First-principles data

Formula, System, Theory, Calculated widest gap near the Fermi level [eV], Calculated gap between filled and empty levels [eV], lab value
wurtzite ZnO, "Sb dopant on a Zn site, site fraction 1/18", hybrid DFT (HSE06), 2.121, 0.000, "undoped ZnO (wurtzite, P63mc): band gap 3.37 eV"